ωB97M-V/SMD//B3LYP-D4 gives the aqueous reaction CH3COOH + Si(OH)2(OSiH3)2 → Si(OH)2(OSiH3)(OC(O)(CH3)) + SiH3(OH) (undissociated molecules at 1 mol/L in pure water, no explicit solvent) (remark: checked against only a few measurements) a Gibbs energy of reaction at 25 °C of 27.6 kJ/mol and an electronic energy of reaction of 23.9 kJ/mol. ωB97M-V/SMD//B3LYP-D4 predicts that the aqueous-phase reaction between H2O and SiBr(SiH3)3 forming HBr and Si(OH)(SiH3)3 (solutes in molecular (undissociated) form, 1 M in pure water, implicit solvation only) (remark: checked against only a few measurements) has a Gibbs energy of reaction at 25 °C of 26.5 kJ/mol and an electronic energy of reaction of 43.5 kJ/mol. r²SCAN-D4/SMD//B3LYP-D4 predicts that the aqueous reaction HCl + Si(OH)3(OSiF3) → SiF3Cl + Si(OH)4 (undissociated molecules at 1 mol/L in pure water, no explicit solvent) (remark: checked against only a few measurements) has a Gibbs energy of reaction at 25 °C of 30.8 kJ/mol. r²SCAN-D4/SMD//B3LYP-D4 predicts that the aqueous reaction H2O + Zr(OH)3(NHZr(OH)3) → Zr(OH)3(NH2) + Zr(OH)4 (undissociated molecules at 1 mol/L in pure water, no explicit solvent) (remark: checked against only a few measurements) has a Gibbs energy of reaction at 25 °C of -73.9 kJ/mol. r²SCAN-D4/SMD//B3LYP-D4 gives the aqueous reaction H2O + [SiF3(OB(OH)3)]⁻ → [B(OH)4]⁻ + SiF3(OH) (solutes in molecular (undissociated) form, 1 M in pure water, implicit solvation only) (remark: checked against only a few measurements) a Gibbs energy of reaction at 25 °C of 26.8 kJ/mol. LC-ωPBE-D3(BJ)/SMD//B3LYP-D4 predicts that the aqueous-phase reaction between SiF3(GeH3) and H2O2 forming SiF3(OGeH3) and H2O (solutes in molecular (undissociated) form, 1 M in pure water, implicit solvation only) (remark: checked against only a few measurements) has a Gibbs energy of reaction at 25 °C of -461.7 kJ/mol. ωB97M-V/SMD//B3LYP-D4 gives the aqueous-phase reaction between HF and SiF3(SiH3) forming SiF4 and SiH4 (solutes in molecular (undissociated) form, 1 M in pure water, implicit solvation only) (remark: checked against only a few measurements; the continuum hydrates HF too weakly) a Gibbs energy of reaction at 25 °C of -131.4 kJ/mol and an electronic energy of reaction of -126.6 kJ/mol. LC-ωPBE-D3(BJ)/SMD//B3LYP-D4 predicts that the aqueous-phase reaction between HF and GeCl3(OGeH3) forming GeFCl3 and GeH3(OH) (solutes in molecular (undissociated) form, 1 M in pure water, implicit solvation only) (remark: checked against only a few measurements; the continuum hydrates HF too weakly) has a Gibbs energy of reaction at 25 °C of 1.0 kJ/mol. ωB97M-V/SMD//B3LYP-D4 gives the solution reaction HF + Hf(NH2)3(NHHf(NH2)3) → HfF(NH2)3 + Hf(NH2)4 (solvent: water) (solutes in molecular (undissociated) form, 1 M in pure water, implicit solvation only) (remark: checked against only a few measurements; the continuum hydrates HF too weakly) a Gibbs energy of reaction at 25 °C of -117.2 kJ/mol and an electronic energy of reaction of -106.4 kJ/mol. ωB97M-V/C-PCM//B3LYP-D4 predicts that the conversion of CH3COOH and Si(NH2)3(NHSiH3) to Si(NH2)3(OC(O)(CH3)) and SiH3(NH2) in aqueous medium (solutes in molecular (undissociated) form, 1 M in pure water, implicit solvation only) (remark: checked against only a few measurements) has a Gibbs energy of reaction at 25 °C of -28.7 kJ/mol. ωB97M-V/C-PCM//B3LYP-D4 predicts that the reaction of B(NH2)2(NHB(OH)(NH2)) with H2O in water to form B(NH2)3 and B(OH)2(NH2) (solutes in molecular (undissociated) form, 1 M in pure water, implicit solvation only) (remark: checked against only a few measurements) has a Gibbs energy of reaction at 25 °C of -43.1 kJ/mol. ωB97M-V/SMD//B3LYP-D4 predicts that the aqueous reaction HF + SiHBr(SiH3)2 → HBr + SiHF(SiH3)2 (undissociated molecules at 1 mol/L in pure water, no explicit solvent) (remark: checked against only a few measurements; the continuum hydrates HF too weakly) has a Gibbs energy of reaction at 25 °C of -12.7 kJ/mol and an electronic energy of reaction of -5.1 kJ/mol. LC-ωPBE-D3(BJ)/SMD//B3LYP-D4 gives the aqueous reaction CH3C(O)OOH + SiH2(OH)(SiH3) → CH3COOH + SiH2(OH)(OSiH3) (undissociated molecules at 1 mol/L in pure water, no explicit solvent) (remark: checked against only a few measurements) a Gibbs energy of reaction at 25 °C of -529.2 kJ/mol. DLPNO-CCSD(T)/CBS//B3LYP-D4 plus ωB97M-V/SMD solvation predicts that the aqueous reaction H2O2 + SiF2(OH)(SiH3) → H2O + SiF2(OH)(OSiH3) (undissociated molecules at 1 mol/L in pure water, no explicit solvent) (remark: checked against only a few measurements) has a Gibbs energy of reaction at 25 °C of -551.2 kJ/mol. r²SCAN-D4/SMD//B3LYP-D4 gives the aqueous reaction CH3COOH + Mo(O)2(OH)(OMo(O)2(OH)) → Mo(O)2(OH)(OC(O)(CH3)) + Mo(O)2(OH)2 (undissociated molecules at 1 mol/L in pure water, no explicit solvent) (remark: checked against only a few measurements) a Gibbs energy of reaction at 25 °C of 30.5 kJ/mol. ωB97M-V/SMD//B3LYP-D4 predicts that the aqueous-phase reaction between NH3 and Si(OH)(NH2)2(NHSiH3) forming SiH3(NH2) and Si(OH)(NH2)3 (solutes in molecular (undissociated) form, 1 M in pure water, implicit solvation only) (remark: checked against only a few measurements) has a Gibbs energy of reaction at 25 °C of 10.9 kJ/mol and an electronic energy of reaction of 15.6 kJ/mol. PBE0-D3(BJ)/SMD//B3LYP-D4 predicts that the aqueous reaction H3PO4 + SiF2(OH)(OSiH3) → SiF2(OH)(OP(O)(OH)2) + SiH3(OH) (undissociated molecules at 1 mol/L in pure water, no explicit solvent) (remark: checked against only a few measurements) has a Gibbs energy of reaction at 25 °C of 22.6 kJ/mol. r²SCAN-D4/SMD//B3LYP-D4 gives the aqueous reaction H2O + Y(OH)2(OY(OH)2(H2O))(H2O) → Y(OH)3(H2O) + Y(OH)3(H2O) (undissociated molecules at 1 mol/L in pure water, no explicit solvent) (remark: checked against only a few measurements) a Gibbs energy of reaction at 25 °C of 46.5 kJ/mol. PBE0-D3(BJ)/SMD//B3LYP-D4 gives the aqueous-phase reaction between CH3C(O)OOH and GeH2(SiH3)2 forming CH3COOH and GeH2(SiH3)(OSiH3) (solutes in molecular (undissociated) form, 1 M in pure water, implicit solvation only) (remark: checked against only a few measurements) a Gibbs energy of reaction at 25 °C of -398.1 kJ/mol. r²SCAN-D4/SMD//B3LYP-D4 gives the aqueous-phase reaction between H2O2 and Si(OH)(OSiH3)3 forming H2O and Si(OOH)(OSiH3)3 (solutes in molecular (undissociated) form, 1 M in pure water, implicit solvation only) (remark: checked against only a few measurements) a Gibbs energy of reaction at 25 °C of 23.2 kJ/mol. ωB97M-V/C-PCM//B3LYP-D4 predicts that the aqueous reaction Si(OH)2(CH3)(OSiH3) + HF → SiF(OH)2(CH3) + SiH3(OH) (undissociated molecules at 1 mol/L in pure water, no explicit solvent) (remark: checked against only a few measurements) has a Gibbs energy of reaction at 25 °C of -31.3 kJ/mol. ωB97M-V/C-PCM//B3LYP-D4 predicts that the aqueous-phase reaction between H2O and InCl2(SbH2)(H2O) forming InCl2(OH)(H2O) and SbH3 (solutes in molecular (undissociated) form, 1 M in pure water, implicit solvation only) (remark: checked against only a few measurements) has a Gibbs energy of reaction at 25 °C of 66.0 kJ/mol. ωB97M-V/C-PCM//B3LYP-D4 gives the solution-phase reaction Sn(OH)3(OIn(OH)2(H2O)) + H3PO4 = Sn(OH)3(OP(O)(OH)2) + In(OH)3(H2O) (as written, in water) (solutes in molecular (undissociated) form, 1 M in pure water, implicit solvation only) (remark: checked against only a few measurements) a Gibbs energy of reaction at 25 °C of 4.8 kJ/mol. r²SCAN-D4/SMD//B3LYP-D4 gives the aqueous-phase reaction between HF and SiH(OH)2(NHSiH3) forming SiH3(NH2) and SiHF(OH)2 (solutes in molecular (undissociated) form, 1 M in pure water, implicit solvation only) (remark: checked against only a few measurements; the continuum hydrates HF too weakly) a Gibbs energy of reaction at 25 °C of -76.9 kJ/mol.